Simulation summary

an N vacancy with added F near the interface of Al2O3 on GaN(0001) (in the GaN, 1.5 Å away from interface 1 with Al<sub>2</sub>O<sub>3</sub>, gallium face (0001)) was studied in HISS (remark: one site in one model; the same calculation in HSE06 missed its lab check), where its transition level above valence band of GaN (+2/0) equals 2.67 eV.